DFT results

Crystal & Symmetry & System & Theory & Remark & Result \\
\hline
α-quartz silicon(IV) oxide & - & Cu-B pair (Cu$_{\mathrm{i}}$–B$_{\mathrm{Si}}$), charge -1, spin 1/2, about C2 symmetry, nucleus: B with 4 O at 1.43 to 1.51 Å, part of the defect, 2.65 Å from the atom with the most spin & HSE06 hybrid DFT & this charge is never the stable one & quadrupole coupling eQVzz/h of ¹¹B -0.89 MHz; field-gradient asymmetry η 0.60; net spin on the atom (in its Voronoi cell) 0.000 electrons \\
hexagonal boron nitride & - & nitrogen–boron divacancy (V$_{\mathrm{N}}$–V$_{\mathrm{B}}$), at the measured lattice, charge -1, spin 1/2, about C2v symmetry, nucleus: B with 3 N at 1.39 to 1.47 Å, 1.39 Å from the atom with the most spin, mean of 2 alike & HSE06 hybrid DFT & - & quadrupole coupling eQVzz/h of ¹¹B 3.60 MHz; field-gradient asymmetry η 0.36; net spin on the atom (in its Voronoi cell) -0.004 electrons; net s spin on the atom (in its PAW sphere) -0.002 electrons; net p spin on the atom (in its PAW sphere) -0.008 electrons \\
diamond cubic Si & Fd-3m & interstitial B, charge 0, spin 1/2, about Cs symmetry, nucleus: B with 4 Si at 1.98 to 2.14 Å, part of the defect and with the most spin & HSE06 hybrid DFT & this charge is never the stable one & quadrupole coupling eQVzz/h of ¹¹B -1.26 MHz; field-gradient asymmetry η 0.40; net spin on the atom (in its Voronoi cell) 0.361 electrons; net s spin on the atom (in its PAW sphere) 0.015 electrons; net p spin on the atom (in its PAW sphere) 0.176 electrons \\
Si2N2O & Cmc21 & B on Si's site next to a vacancy of O, charge 0, spin 1/2, about C1 symmetry, nucleus: B with 3 N at 1.47 to 1.48 Å, part of the defect, 3.75 Å from the atom with the most spin & r2SCAN on HSE06 geometries & - & quadrupole coupling eQVzz/h of ¹¹B 3.32 MHz; net spin on the atom (in its Voronoi cell) 0.022 electrons \\
beta-trisilicon tetranitride & P6$_3$/m, No. 176 & O-B pair (O$_{\mathrm{N}}$–B$_{\mathrm{Si}}$), charge -1, spin 1/2, on the N site with 3 Si at a mean 1.74 Å, about C1 symmetry, nucleus: B with 3 N at 1.52 to 1.55 Å and 1 Si at 2.27 Å, part of the defect and with the most spin & r2SCAN on HSE06 geometries & this charge is never the stable one & quadrupole coupling eQVzz/h of ¹¹B 0.32 MHz; net spin on the atom (in its Voronoi cell) 0.499 electrons \\
4H-carborundum & - & F-B pair (F$_{\mathrm{i}}$–B$_{\mathrm{C}}$), 4H polytype, charge +1, spin 1/2, on the quasi-cubic site of C, about Cs symmetry, nucleus: B with 1 F at 1.43 Å and 3 Si at 1.92 to 2.08 Å, part of the defect and with the most spin & r2SCAN on HSE06 geometries & - & quadrupole coupling eQVzz/h of ¹¹B -3.54 MHz; net spin on the atom (in its Voronoi cell) 0.358 electrons \\
zinc-blende SiGe & - & interstitial B atom (B$_{\mathrm{i}}$), an ordered alloy, charge 0, spin 1/2, about Cs symmetry, nucleus: B with 2 Si at 1.95 to 1.96 Å and 1 Ge at 1.98 Å, part of the defect, 1.98 Å from the atom with the most spin & PBEsol on HSE06 geometries & this charge is never the stable one & quadrupole coupling eQVzz/h of ¹¹B 4.05 MHz; net spin on the atom (in its Voronoi cell) 0.015 electrons \\